With DFT (PBEsol), we obtain for Co1 Cu6 Pt1 [#123] (+0.8% isotropic strain within the (001) plane) a computed band gap of 0.00 eV.
With DFT (r2SCAN), we obtain for CoPtIr2Si4 [Pm] a volume of 13.8 Å³/atom.
Calculations on OsAs6O12 [R-3] with optPBE-vdW yield a density of states within about 0.4 eV of the Fermi level of 0.217 states/eV per atom, a spin polarisation near the Fermi level of 52.89 % and a largest spin moment on one atom of 1.273 μB.
With BEEF-vdW, we obtain for Co2 Ir1 Nb2 Ru3 [#25] (at 10 GPa) a density of states within about 0.2 eV of the Fermi level of 0.994 states/eV per atom.
With DFT (PBEsol), we obtain for Cu1 Fe1 S2 [#82] (uniaxial strain ε = +1.5% along [001]) a mean transverse strain of -0.574 %.
With DFT (r2SCAN), we obtain for GeS2 [I-42d] (+3% uniaxial strain along [001], other dimensions held) an energy relative to the unstrained cell of 2.986 meV/atom and a uniaxial stress, positive in tension of 1.308 GPa.
Calculations on Nb6 Zn7 [#166] with PET-OMat-S (machine-learned potential) yield a volume of 15.9 Å³/atom.
Calculations on Hf3ZrAs4O2 [Amm2] with DFT (PBEsol) yield a density of states within about 0.2 eV of the Fermi level of 0.156 states/eV per atom.